- ZrCp(NMe2)3 adsorbed on hydroxylated monoclinic HfO2(-111), with 2.3 terminal OH and 2.3 bridging OH per nm², adsorbed as the whole molecule, 0.76 per square nanometre: r²SCAN+rVV10 (remark: not checked against measurements) adsorption energy (negative if bound) -1.59 eV
- a single Pt adatom on monolayer WSe2: transition-state theory on r²SCAN+rVV10 (remark: this method missed its lab check on barriers) rate per path of hopping in the easiest direction (25 °C) 470 s⁻¹, rate per path of hopping in the easiest direction (100 °C) 51000 s⁻¹, rate per path of hopping in the easiest direction (250 °C) 1.1e+07 s⁻¹, rate per path of hopping in the easiest direction (400 °C) 2e+08 s⁻¹